luzonite Ga₀.₇₅Al₀.₂₅As, manganese replacing gallium, alloy with an ordered atomic arrangement by DD-RSH-CAM (remark: this charge state isn't settled) => closest manganese–arsenic distance, charge state -1 2.54 Å, Δr(Mn) from the lattice site, q = -1 0.00 Å